First-principles data

| Crystal | Theory | Work of separation [J/m2] | Minimum interfacial distance [Å] | Interface dipole Δ [eV] |
|---|---|---|---|---|
| F-43m ZnS(110) on R-3m Bi2GeTe4(0001) | r2SCAN+rVV10 | 0.261 | 3.26 | 0.294 |
| P63mc ZnO(10-10) on Pmc21 AlGaN2(010) [wurtzite (10-10)] | r2SCAN+rVV10 | 3.58 | 1.92 | -0.0877 |
| I4/mmm Sr2TiO4(001) on P4/nmm CaHI(001) | r2SCAN+rVV10 | 0.299 | 3.51 | 0.0726 |
| 4H SiC(10-10) on P63mc GaN(10-10) | r2SCAN+rVV10 | 2.61 | 1.58 | 0.583 |